InGaZnO$_4$ in the amorphous state, O vacancy holding two H (charge +1; as two H on metals; the missing O was bonded to 1 Ga and 3 Zn; nearest metals Zn at 1.8 Å, Zn at 1.9 Å, Zn at 2.6 Å, Ga at 3.1 Å and In at 3.4 Å); HSE06 on r2SCAN geometries (remark: not checked against measurements; a learned potential made the glass; the structure isn't a minimum in HSE06; this form is never the stable one in HSE06); second-moment width √M$_2$ of the full In, Ga and H ESR hyperfine envelope 18.1 mT; overall ESR hyperfine broadening from In, Ga and H nuclei (standard deviation σ, single dominant nucleus excluded) 10.6 mT; effective fraction of the ~170-atom cell over which the spin is delocalised (participation ratio) 0.045